Computed values

Within HSE06 hybrid DFT, In$_4$Al$_4$AsP$_5$Sb$_2$ (P1) is found to have an electron effective mass of 0.15 m0.
Within PET-OMat-S (machine-learned potential), a neutral H interstitial (H$_\text{i}$) in AgGa$_7$ (Fm-3m) (32-atom host supercell, Ag-rich regime) is found to have an E$_{form}$ of 0.69 eV.